Simulation summary

formula  space group  system  theory  remark  result
Y2TaNbO8  C2, no. 5  uniaxially strained by +1.5% along [001], zero transverse strain  DFT (PBEsol)  -  average nearest-neighbor distance 1.961 Å; shortest O–X distance (X in the first shell) 1.853 Å; longest O bond length in the first coordination shell 1.942 Å
In2Sb4Te9  -  freestanding sheet  DFT (PBEsol)  -  average nearest-neighbor distance 2.961 Å; height difference Δz between the highest and lowest atoms 7.296 Å; unit-cell parameter a 4.245 Å; b 21.74 Å; average of the 6 shortest interatomic distances from the In site 2.995 Å
YAg2P2  I4/mmm, no. 139  at the lattice parameters of YNi2P2  DFT (PBEsol)  -  average nearest-neighbor distance 2.301 Å; average of the 4 shortest interatomic distances from the Ag site 2.336 Å
GaAlNSb  P3m1, no. 156  at the lattice parameters of GaAlNAs  DFT (PBEsol)  -  average nearest-neighbor distance 2.075 Å; average of the 4 shortest interatomic distances from the Sb site 2.487 Å
MoN  P63/mmc, no. 194  uniaxially strained by +1.6% along [11-20], zero transverse strain  DFT (PBEsol)  -  average nearest-neighbor distance 2.150 Å; shortest Mo–X distance (X in the first shell) 2.135 Å; longest Mo bond length in the first coordination shell 2.204 Å
anatase TiO2  I41/amd  +1.5% biaxial strain in the (001) plane, other dimensions held  DFT (PBEsol)  -  average nearest-neighbor distance 1.957 Å; shortest O–X distance (X in the first shell) 1.957 Å; longest O bond length in the first coordination shell 1.983 Å
RuVO4  Cmmm, no. 65  (001) plane strained biaxially by +1%, remaining dimensions unchanged  DFT (PBEsol)  -  average nearest-neighbor distance 1.916 Å; shortest V–X distance (X in the first shell) 1.901 Å; longest V bond length in the first coordination shell 1.907 Å
InGa2AlO6  R3, no. 146  (0001) plane strained biaxially by +1%, remaining dimensions unchanged  DFT (PBE)  -  average nearest-neighbor distance 1.971 Å; shortest Al–X distance (X in the first shell) 1.950 Å; longest Al bond length in the first coordination shell 1.972 Å
ordered Ta0.5Nb0.5Al3  P4/mmm, no. 123  (001) plane strained biaxially by +1%, remaining dimensions unchanged  DFT (PBEsol)  -  average nearest-neighbor distance 2.733 Å; shortest Al–X distance (X in the first shell) 2.733 Å; longest Al bond length in the first coordination shell 2.884 Å
ordered Hf0.75Ti0.25Si2  C222, no. 21  (001) plane strained biaxially by +3%, remaining dimensions unchanged  DFT (PBE)  -  average nearest-neighbor distance 2.665 Å; shortest Hf–X distance (X in the first shell) 2.720 Å; longest Hf bond length in the first coordination shell 3.400 Å
L12 Pt3Sn  Pm-3m  -2.25% biaxial strain in the (110) plane, other dimensions held  DFT (PBEsol)  -  average nearest-neighbor distance 2.769 Å; shortest Sn–X distance (X in the first shell) 2.769 Å; longest Sn bond length in the first coordination shell 2.833 Å
YSc2Ga2N5  R3m, no. 160  at the lattice parameters of YSc2In2N5  DFT (PBEsol)  -  average nearest-neighbor distance 2.284 Å; average of the 6 shortest interatomic distances from the Ga site 2.269 Å
ordered ZrS1.5Se0.5  -  freestanding sheet  DFT (r2SCAN)  -  average nearest-neighbor distance 2.563 Å; height difference Δz between the highest and lowest atoms 3.238 Å; unit-cell parameter a 3.611 Å; b 6.249 Å; average of the 6 shortest interatomic distances from the Zr site 2.624 Å
t-ZrO2  -  -  DFT (PBEsol)  doubtful  average nearest-neighbor distance 2.077 Å; average of the 4 shortest interatomic distances from the Zr site 2.077 Å
In3GaP2As2  P-4m2, no. 115  shear strain of +3% between the [100] and [001] directions  DFT (PBE)  -  average nearest-neighbor distance 2.549 Å; shortest P–X distance (X in the first shell) 2.571 Å; longest P bond length in the first coordination shell 2.597 Å
ordered Ge0.5Si0.5O2  C2, no. 5  (001) plane strained biaxially by +1.5%, remaining dimensions unchanged  DFT (PBEsol)  -  average nearest-neighbor distance 1.688 Å; shortest Ge–X distance (X in the first shell) 1.759 Å; longest Ge bond length in the first coordination shell 1.773 Å
α-GaPO4  P3121  +1.5% shear strain between [1-100] and [0001]  DFT (PBE)  -  average nearest-neighbor distance 1.596 Å; shortest Ga–X distance (X in the first shell) 1.838 Å; longest Ga bond length in the first coordination shell 1.849 Å
BaZrNi8Sn2  Cmmm, no. 65  uniaxially strained by -2.25% along [100], zero transverse strain  DFT (PBE)  -  average nearest-neighbor distance 2.537 Å; shortest Zr–X distance (X in the first shell) 2.761 Å; longest Zr bond length in the first coordination shell 3.275 Å
MnPd  Pm-3m  on the lattice of MnHg  DFT (PBE)  -  average nearest-neighbor distance 2.866 Å; average of the 8 shortest interatomic distances from the Pd site 2.866 Å
SrZrO3  Pm-3m  on the lattice of SrRuO3  DFT (PBEsol)  -  average nearest-neighbor distance 2.114 Å; average of the 6 shortest interatomic distances from the Zr site 1.953 Å
Ta3Zr3Sb2  Pmm2  on the lattice of Ta3Nb3Sb2  DFT (PBE)  -  average nearest-neighbor distance 2.694 Å; average of the 14 shortest interatomic distances from the Zr site 3.083 Å
ordered GeSe0.5Te0.5  -  freestanding sheet, +2% in-plane biaxial strain  r²SCAN+rVV10  -  average nearest-neighbor distance 2.612 Å; height difference Δz between the highest and lowest atoms 8.737 Å; shortest Te–X distance (X in the first shell) 2.749 Å; longest Te bond length in the first coordination shell 3.519 Å
CsCl  Fm-3m  on the lattice of RbCl  DFT (r2SCAN)  -  average nearest-neighbor distance 3.307 Å; average of the 6 shortest interatomic distances from the Cs site 3.307 Å
InAlAsP  Pmm2, no. 25  (001) plane strained biaxially by -3%, remaining dimensions unchanged  DFT (PBEsol)  -  average nearest-neighbor distance 2.400 Å; shortest As–X distance (X in the first shell) 2.409 Å; longest As bond length in the first coordination shell 2.550 Å
BaSrZr2O6  P4/mmm, no. 123  shear strain of +5.4% between the [100] and [001] directions  DFT (r2SCAN)  -  average nearest-neighbor distance 2.251 Å; shortest O–X distance (X in the first shell) 2.089 Å; longest O bond length in the first coordination shell 2.090 Å
Cs2Ge2Cl3Br3  Cm  +2.4% biaxial strain in the (001) plane, other dimensions held  DFT-LDA  -  average nearest-neighbor distance 2.750 Å; shortest Cs–X distance (X in the first shell) 3.687 Å; longest Cs bond length in the first coordination shell 3.889 Å
CdHg2S3  C2, no. 5  -  DFT (PBEsol)  doubtful  average nearest-neighbor distance 2.399 Å; b 4.213 Å; conventional unit cell angle β 94.30 degrees
Hf5O4N  R-3m, no. 166  at the lattice parameters of Hf5C4N  DFT (r2SCAN)  -  average nearest-neighbor distance 2.269 Å; average of the 6 shortest interatomic distances from the O site 2.330 Å
Zn2GeSiN4  Pc, no. 7  uniaxially strained by -1.5% along [001], zero transverse strain  DFT (PBE)  -  average nearest-neighbor distance 1.837 Å; shortest N–X distance (X in the first shell) 1.746 Å; longest N bond length in the first coordination shell 2.066 Å
Cu2OSe  P-4m2, no. 115  shear strain of +2.25% between the [100] and [001] directions  DFT (PBE)  -  average nearest-neighbor distance 2.101 Å; shortest Se–X distance (X in the first shell) 2.402 Å; longest Se bond length in the first coordination shell 2.412 Å
TaNbO4  -  sheet  DFT (PBEsol)  -  average nearest-neighbor distance 2.017 Å; height difference Δz between the highest and lowest atoms 2.351 Å; unit-cell parameter a 2.920 Å; b 5.147 Å; average of the 3 shortest interatomic distances from the O site 2.068 Å
W4MoCAs4  P3m1, no. 156  (11-20) plane strained biaxially by -2.25%, remaining dimensions unchanged  DFT (r2SCAN)  -  average nearest-neighbor distance 2.416 Å; shortest As–X distance (X in the first shell) 2.480 Å; longest As bond length in the first coordination shell 2.518 Å